First-principles data

| Compound | Space group | System | Theory | Remark | Result |
|---|---|---|---|---|---|
| copper | No. 225 | atomic phosphorus adsorbed on the (100) surface, surface: vicinal (9 -1 1) (no reconstruction), step-edge direction: [011], terrace width: 11.4 Å, coverage: 1 P per 7.6 Å of step, adsorption site: step, coordination: 2 Cu (step edge) + 2 Cu (terrace) | PBEsol | converged only to about 0.04 eV | work function minus that of the bare surface 0.32 eV |
| Si0.5Ge0.5(100)-(2×1) slab whose dimer atoms each carry one H | - | reaction Si-H* + Ti(NMe2)4 → Si-Ti(NMe2)3* + HNMe2 (ligand exchange on a hydrogen-ended surface), lateral cell area of 1.22 nm² | r2SCAN+rVV10 | one random arrangement of the alloy | Ti-Si bond length of the newly formed bond in the product 2.68 Å |
| Zr-doped (11-23)[1-100] symmetric tilt GB in hcp Ru | - | 0.83 nm² per solute atom | r2SCAN | not checked against measurements; the host has moments that may be an artifact | energy change on moving the solute from a substitutional site in bulk Ru to its most stable site on either fracture surface -1.84 eV |
| amorphous gallium zinc oxide with an atomic Ga:Zn ratio of 5:1 | - | Ga atom (with a share of the trapped electrons; neighbours O at 1.84, 1.91 and 1.94 Å; nearest metal Ga at 2.40 Å; 3.2 Å from the defect) at interstitial H (charge -1; as a hydroxyl; nearest metals Ga at 2.5 Å, Ga at 2.8 Å, Ga at 2.8 Å, Ga at 2.8 Å and Zn at 3.2 Å) | LAK on r2SCAN geometries | such values missed their lab check; a learned potential made the glass; metals trap two of the electrons | C_Q(⁷¹Ga) -24.5 MHz; electric-field-gradient (EFG) asymmetry η 0.25 |
| SiC | F-43m | under a constant hydrostatic tension of 2 GPa, in tension along [100], other stresses relaxed, stress and strain counted from the hydrostatic state | r2SCAN | - | true stress at 1% elongation 3.52 GPa; true stress at 2.5% elongation 8.95 GPa; true stress at 5% elongation 18.3 GPa; true stress at 7.5% elongation 27.9 GPa; true stress at 10% elongation 37.4 GPa; true stress at 12.5% elongation 46.7 GPa |
| amorphous In-Ga-Zn-O (In:Ga:Zn = 3:2:1) | - | O atom (bonded to 1 In and 2 Zn; 3.25 Å from the defect) at interstitial H (charge -1; as H on metal; nearest metals Ga at 1.6 Å, In at 2.3 Å, Zn at 2.7 Å, In at 2.8 Å and In at 3.3 Å) | r2SCAN | not checked against measurements; a learned potential made the glass; usually not the lowest form at this charge; without the cell's charged background, about 0.2 eV higher per unit of positive charge; with the core hole its sign may differ | O 1s BE shift (initial state only) vs. mean O BE of the defect-free film -0.25 eV; O 1s BE shift (initial state only, same atom, defective minus pristine) 0.03 eV |
| amorphous In-Ga-Zn oxide (In:Ga:Zn = 1:3:6) | - | Zn atom (bonded to 4 O; 3.09 Å from the defect) at interstitial H (charge -1; as H on metal; nearest metals Zn at 1.7 Å, Zn at 1.9 Å, Zn at 2.0 Å, Zn at 3.1 Å and Zn at 3.4 Å) | LAK on r2SCAN geometries | such values missed their lab check; a learned potential made the glass; usually not the lowest form at this charge; includes a lasting rearrangement of the glass | ⁶⁷Zn quadrupole coupling constant (C_Q) -22.4 MHz |
| tungsten | No. 229 | Fe replacing W at a ⟨100⟩ dislocation of edge character, b = ⟨100⟩, line direction ⟨011⟩, slip plane (011), defect spacing of 8.9 Å along the line | PBEsol | - | nearest-neighbor distance of Fe in the bulk 2.71 Å; Löwdin atomic charge on Fe (bulk) 0.52 e; Hirshfeld-projected atomic moment of iron at a bulk site, away from the dislocation 2.18 μB |
| gaseous YCl2(OSiMe3) | - | name: dichloro(trimethylsiloxo)yttrium | binary-encounter-Bethe (BEB) theory on G0W0 levels//ωB97X-D3(BJ) | not checked against measurements | σ_ion (total, electron impact, 12 eV) 0.524 Å²; σ_ion (total, electron impact, 15 eV) 3.74 Å²; σ_ion (total, electron impact, 20 eV) 9.99 Å²; σ_ion (total, electron impact, 30 eV) 18.1 Å²; σ_ion (total, electron impact, 50 eV) 24.5 Å²; σ_ion (total, electron impact, 70 eV) 25.7 Å² |
| amorphous In-Ga oxide (In:Ga = 3:1) | - | In atom (bonded to 6 O; to 7 O without the defect; 2.74 Å from the defect) at an O vacancy (charge 0; the missing O was bonded to 4 In; nearest metals In at 1.7 Å, In at 2.3 Å, In at 2.6 Å, In at 2.7 Å and Ga at 2.9 Å) | HSE06 on r2SCAN geometries | such values missed their lab check, which had only other elements; a learned potential made the glass; it may ionize in a larger cell | ¹¹⁵In quadrupole coupling C_Q (eQV_zz/h) 146 MHz |
| 2H-MoTe2 (P63/mmc) with Sb on 1% of the Te sites (2.6×10²⁰ cm⁻³) | - | bulk layered crystal, periodic array of neutral dopants, at the undoped r2SCAN+rVV10 lattice, no spin-orbit coupling | LAK on r2SCAN+rVV10 geometries | the same calculation in HSE06 missed its lab check | calculated Δ(EC − EV) of the pristine host with the same density p of jellium-compensated holes 0.000 eV |
| SiFN(CH3)2* → SiN(CH3)2* + F* on the Ni/Si-terminated NiSi(010) surface (lattice parameters b < a < c) | - | - | rev-vdW-DF2 | - | d(Si–F) at the transition state for the bond being cleaved 1.73 Å; magnitude of the TS imaginary frequency with the slab atoms held fixed 74 cm-1; total net Bader charge of the adsorbed species in the TS geometry 0.04 e; ZPE correction to Ea,fwd -0.04 eV |
| CH3CH(CH3)N* → CH3C(CH3)N* + H* on η2-CuAl(001) (Al/Cu-terminated, axis convention b < c < a) | - | - | harmonic transition-state theory on RPBE//rev-vdW-DF2 | - | log10 of the forward rate coefficient in s⁻¹ at 200 °C 12.8; log10 of the forward rate coefficient in s⁻¹ at 300 °C 12.8; log10 of the forward rate coefficient in s⁻¹ at 400 °C 12.7; log10(k_rev/s⁻¹) at 300 °C, per site at unit coverages 6.7 |
| wurtzite gallium nitride | No. 186 | B(Ga)-Mg(Ga), most stable geometry for each charge state | r2SCAN | not checked against measurements | minimum principal component of the elastic dipole tensor for q = 0 (positive = expansive) -10.9 eV; middle principal value of the elastic dipole tensor Pij at q = 0 (positive = expands the crystal) -5.2 eV; P1 in the 0 charge state (elastic dipole principal values ordered P1 ≥ P2 ≥ P3, positive for dilatation of the crystal) 1.8 eV |
| gaseous NCl3 | - | name: nitrogen trichloride | G0W0@ωB97X-D3(BJ)//ωB97X-D3(BJ) | - | binding energy of the occupied level numbered 1 from the HOMO, degenerate sets counted once 10.6 eV; binding energy of the occupied level numbered 2 from the HOMO, degenerate sets counted once 11.8 eV; binding energy of the occupied level numbered 3 from the HOMO, degenerate sets counted once 12.3 eV; binding energy of the occupied level numbered 4 from the HOMO, degenerate sets counted once 13.3 eV; binding energy of the occupied level numbered 5 from the HOMO, degenerate sets counted once 15.8 eV; binding energy of the occupied level numbered 6 from the HOMO, degenerate sets counted once 17.1 eV |
| molybdenum monocarbide | No. 187 | K(Mo) defect | r2SCAN | - | QTAIM atomic charge q(K) 0.57 e; magnetic moment on the K atom 0 μB; V_rel 9.5 Å³; closest K-C contact 2.42 Å; closest K-Mo contact 2.83 Å |
| an adatom of N on free-standing monolayer 1T-ZrSe2 | - | - | r2SCAN+rVV10 | - | charge state with the lowest formation energy at midgap EF 0.00 e |
| reaction Hf(MeCp)2* + H* → Hf(MeCp)* + MeCpH* on Hf/N-terminated HfN(100) | - | MeCpH: 1-methylcyclopentadiene | r2SCAN+rVV10//rev-vdW-DF2 | the same calculation in rev-vdW-DF2 missed its lab check; only an estimate, as no saddle converged | activation barrier with respect to the separately adsorbed reactants 1.64 eV |
| rock-salt MgO with 1 Ge on Mg sites and 1 Mg vacancy in a 16-formula-unit supercell | - | lowest-energy config. found, stress = 0, SG I4/mmm | r2SCAN+rVV10 | not checked against measurements | Ge effective coordination number 5.9; maximum deviation of germanium from its ideal crystallographic position 0.00 Å; maximum deviation of oxygen from its ideal crystallographic position 0.23 Å |
| beta-Si3N4 | P63/m | Mg on Si's site next to interstitial H, net spin 1 μB at charge 0 and 0 μB at charge -1, in a metastable form at charge -1 | r2SCAN | such energies were too low in their lab check | vertical luminescence energy for conduction-band electron capture, initial defect charge 0 3.88 eV; vertical photoionisation energy for hole release from charge state 0 1.11 eV |
| gaseous Zr(NEt2) | - | name: (diethylamido)zirconium | binary-encounter-Bethe (BEB) theory on G0W0 levels//ωB97X-D3(BJ) | not checked against measurements; a ground state's spin is unsure | σ_ion (total, electron impact, 50 eV) 21.4 Å²; σ_ion (total, electron impact, 70 eV) 21.7 Å²; σ_ion (total, electron impact, 100 eV) 20.4 Å²; σ_ion (total, electron impact, 200 eV) 15.6 Å²; σ_ion (total, electron impact, 500 eV) 8.97 Å²; σ_ion (total, electron impact, 1000 eV) 5.39 Å² |
| H interstitial near the HfO2/GaAs(110) interface | - | 1.7 Å into the amorphous HfO2 from interface 2, the lower (110) face of GaAs against HfO2, bonded to 1 O at charge +1, bonded to 1 Ga + 1 Hf at charge -1 | HSE06 | one site in one model; a metastable level; the H stays a proton, with its electrons on the stack's own atoms; its depth differs with its charge; this method missed its lab check; includes rebonding | configuration-coordinate difference ΔQ between the 0 and -1 charge states 7.1 amu^½ Å |
| amorphous gallium zinc oxide with an atomic Ga:Zn ratio of 1:1 | - | O atom (bonded to 1 Ga and 3 Zn; 3.82 Å from the defect) at an O vacancy (charge +2; the missing O was bonded to 1 Ga and 2 Zn; nearest metals Zn at 1.9 Å, Ga at 2.4 Å, Zn at 2.4 Å, Ga at 2.7 Å and Zn at 2.8 Å) | r2SCAN | such values missed their lab check; a learned potential made the glass | ¹⁷O quadrupole coupling C_Q (eQV_zz/h) -2.93 MHz; electric-field-gradient (EFG) asymmetry η 0.48 |
| diffusion of the interstitial H along the coincidence interface of B20 CoSi(001) with Ti-terminated TiN(111) | - | commensurate 6:15 interface supercell, rotated 0°, TiN strained 1.5%/-2.4% | PBEsol | the same calculation in r2SCAN missed its lab check; an idealized interface; not relaxed in its magnetic state; the interface was relaxed in a higher electronic state | migration energy along [100] 0.76 eV; migration energy along [010] 0.86 eV; minimum migration barrier over directions, relative to the bulk value -0.22 eV; migration barrier in the easiest direction minus the bulk's, plus the segregation energy -1.27 eV |
| Si dangling-bond defect backed by Ge, O and Si, one each, near the interface of HfO2/SiO2 on Si0.75Ge0.25(001) strained to Si | - | 0.6 Å into the Si0.75Ge0.25 from interface 1, the upper (001) face of Si0.75Ge0.25 against SiO2, total charge 0, reaction: Si-H + H2S → Si-SH + H2 | r2SCAN + transition-state theory with a kT/h prefactor | one path at one site in one model; an end point may not be fully relaxed; the products have a lower arrangement; not checked against measurements | base-10 logarithm of the reverse rate constant (s⁻¹) including zero-point energy at 125 °C -15.4; base-10 logarithm of the reverse rate constant (s⁻¹) including zero-point energy at 400 °C -3.6 |
| silicon | No. 227 | brittle cleavage along a (111) sheet of As solutes occupying Si lattice sites, 3.9 As atoms/nm² (1 per 2 primitive surface cells), charge-neutral supercell, cleaved between atomic layers 2.36 Å apart | HSE06 on r2SCAN geometries | not checked against measurements; may depend on the slab's thickness; less certain, as the guest may lift the face's reconstruction | change in relaxed ideal work of fracture per As atom (energy at the new surface minus that in the bulk, negative if embrittling) -1.91 eV; relative change in relaxed cleavage energy compared with the pristine crystal -39.1 %; relaxed cleavage energy (sum over both faces) 1.864 J/m2 |
| CH2 adsorbed on the Si-terminated TaSi2(10-12) surface precovered with 15.7 Si atoms/nm² | - | lateral cell area: 1.53 nm² | rev-vdW-DF2 | the layer has a lower arrangement that the search missed; the layer is metastable | Bader charge on the adsorbate (net) -1.26 e; ΔWF on adsorption -0.14 eV; ω_max of the adsorbate (harmonic) 3016 cm-1 |
| O/Cl-Ge(111) (one Cl atop every surface Ge, 7.2 O per nm²) | - | reaction O(g) → O(surface), A = 1.25 nm² per surface cell | RPBE//r2SCAN+rVV10 | r2SCAN+rVV10 missed its lab check on metals; a rebuilt layer, which a real surface needn't reach | mean energy of reaction for building up this coverage from zero -4.58 eV |
| GaAlSb2 | No. 115 | Zr(Al) defect, chemically ordered alloy | r2SCAN+rVV10 | - | QTAIM charge of the Zr atom with the defect in the +1 charge state 1.57 e; QTAIM charge of the Zr atom with the defect in the 0 charge state 1.42 e |
| silanol-terminated SiO2 (α-cristobalite, (101) face) with 4.9 single ≡Si–OH sites per nm² | - | C atom (in C3H9Al; bonded to 3 H and Al; C-Al 1.96 Å; one of 2 alike) of the adsorbed product of the step O-SiMe3* + Al2Me6 → O-Al2Me5* + SiMe4 (earlier: SiMe3(NMe2) binds at O-H and loses NMe2 as HNMe2), adsorbed at a surface density of 0.61 × 10¹⁴ per cm² | HSE06 ΔSCF on r2SCAN+rVV10 geometries | not checked against measurements; the product may have lower forms | core-level C 1s binding-energy shift (relative to C bonded to 3 H and Al in gaseous Al2Me6) -0.19 eV |
| reaction of Sn(CH3O)3Cl with CH3OH to form Sn(CH3O)4 and HCl in the gas phase | - | - | ωB97X-D3(BJ) | - | activation entropy at 298 K and 1 bar relative to the separated reactants on the singlet surface -163.8 J/(mol K); ΔE_ZPE (singlet TS minus separated reactants) -7.2 kJ mol⁻¹ |
| SiH3SiHSiH3 adsorbed on Ru/Si-terminated CsCl-type RuSi(110) precovered with 6.2 CO per nm² | - | lateral cell area: 0.97 nm² | rev-vdW-DF2 | an adsorbed state may be short-lived | Bader charge on the adsorbate (net) 0.14 e; ΔWF on adsorption -0.29 eV; ω_max of the adsorbate (harmonic) 2290 cm-1 |